Computed values

Compound; Space group; System; Theory; Result
KBe2B3O7; C2/c, monoclinic; temp. 300 K; r2SCAN; "four-phonon share of heat-carrying phonon scattering in per cent 15; tunnelling contribution as a percentage of thermal conductivity 10"
Ga2P3O9F3; P63/m, hexagonal; temp. 300 K; r2SCAN; "four-phonon share of heat-carrying phonon scattering in per cent 11; tunnelling contribution as a percentage of thermal conductivity 17"
salesite (Cu(IO3)(OH)); -; temp. 300 K; r2SCAN+rVV10; "four-phonon share of heat-carrying phonon scattering in per cent 9; tunnelling contribution as a percentage of thermal conductivity 8"
NbO(PO4); Pna21, orthorhombic; temp. 300 K; r2SCAN; four-phonon share of heat-carrying phonon scattering in per cent 19
Bi2Ge3O9; P63/m, hexagonal; temp. 300 K; r2SCAN; "four-phonon share of heat-carrying phonon scattering in per cent 11; tunnelling contribution as a percentage of thermal conductivity 25"
Sr2BN2I; P21/m, monoclinic; temp. 600 K; r2SCAN; "four-phonon share of heat-carrying phonon scattering in per cent 14; tunnelling contribution as a percentage of thermal conductivity 21"
MgFeP4O12; C2/c, monoclinic; temp. 600 K; r2SCAN+U; "four-phonon share of heat-carrying phonon scattering in per cent 29; tunnelling contribution as a percentage of thermal conductivity 41"
AgNi(SO4)2; P-1, triclinic; temp. 300 K; r2SCAN+U; "four-phonon share of heat-carrying phonon scattering in per cent 19; tunnelling contribution as a percentage of thermal conductivity 30"
K2Co(H2P2O7)2·2H2O; P-1, triclinic; temp. 300 K; r2SCAN+U; "four-phonon share of heat-carrying phonon scattering in per cent 11; tunnelling contribution as a percentage of thermal conductivity 34"
Ca(N3)2; Fddd, orthorhombic; temp. 300 K; r2SCAN; "four-phonon share of heat-carrying phonon scattering in per cent 10; tunnelling contribution as a percentage of thermal conductivity 16"
Sr2OsH6; Fm-3m, cubic; temp. 300 K; r2SCAN; four-phonon share of heat-carrying phonon scattering in per cent 23
RbZn(HSeO3)2Cl; P2/c, monoclinic; temp. 300 K; r2SCAN; "four-phonon share of heat-carrying phonon scattering in per cent 9; tunnelling contribution as a percentage of thermal conductivity 21"
NASICON-type CdZr4(PO4)6; -; temp. 300 K; r2SCAN; "four-phonon share of heat-carrying phonon scattering in per cent 12; tunnelling contribution as a percentage of thermal conductivity 36"
Na4RuH6; R-3c, rhombohedral; temp. 300 K; r2SCAN; "four-phonon share of heat-carrying phonon scattering in per cent 20; tunnelling contribution as a percentage of thermal conductivity 11"
RbLi2Ga2(BO3)3; P2/c; at 600 K; r2SCAN; "four-phonon share of heat-carrying phonon scattering in per cent 17; tunnelling contribution as a percentage of thermal conductivity 39"
NaHF2; R-3m, rhombohedral; temp. 300 K; r2SCAN; "four-phonon share of heat-carrying phonon scattering in per cent 23; tunnelling contribution as a percentage of thermal conductivity 3"
Nd2Co(SO4)2(TeO3)2; P-1, triclinic; temp. 300 K; r2SCAN+U; "four-phonon share of heat-carrying phonon scattering in per cent 9; tunnelling contribution as a percentage of thermal conductivity 12"
Sr2MgMoO6; I4/m, tetragonal; temp. 300 K; r2SCAN; "four-phonon share of heat-carrying phonon scattering in per cent 17; tunnelling contribution as a percentage of thermal conductivity 25"
TlZr2(PO4)3; R-3c; at 300 K; r2SCAN; "four-phonon share of heat-carrying phonon scattering in per cent 10; tunnelling contribution as a percentage of thermal conductivity 39"
CoS2O6F2; P-3; at 300 K; r2SCAN+U+rVV10; "four-phonon share of heat-carrying phonon scattering in per cent 10; tunnelling contribution as a percentage of thermal conductivity 8"
Na2SO4-V; -; temp. 300 K; r2SCAN; "four-phonon share of heat-carrying phonon scattering in per cent 18; tunnelling contribution as a percentage of thermal conductivity 20"
Sr3(BO3)2; R-3c, rhombohedral; temp. 300 K; r2SCAN; "four-phonon share of heat-carrying phonon scattering in per cent 19; tunnelling contribution as a percentage of thermal conductivity 33"
barytocalcite BaCa(CO3)2; -; temp. 300 K; r2SCAN; "four-phonon share of heat-carrying phonon scattering in per cent 12; tunnelling contribution as a percentage of thermal conductivity 22"
CuFe2(AsO4)2(OH)2; P-1; at 300 K; r2SCAN+U; "four-phonon share of heat-carrying phonon scattering in per cent 12; tunnelling contribution as a percentage of thermal conductivity 7"